r2SCAN+rVV10 run on otherwise H-terminated Si(001)-(2×1) with rebonded SB steps, reaction Si2H6(g) → SiH3* + SiH3* (dissociative adsorption) at the two atoms of the upper terrace's last dimer (bare Si and bare Si), 4.73 nm² cell finished: d(Si–Si) in the product, shorter of two new bonds = 2.34 Å, larger of the two new Si–Si bond distances in the product structure = 2.34 Å
r2SCAN+rVV10 run on H-covered 4H-SiC(000-1) with bilayer steps, reaction SiH2(g) + H* → SiH3* (insertion in a surface bond) at a surface Si atom at a step's edge, 2.62 nm² cell finished: Si-Si internuclear distance across the new bond in the optimized product structure = 2.39 Å, Si–H distance for the bond formed in the reaction, in the product = 1.49 Å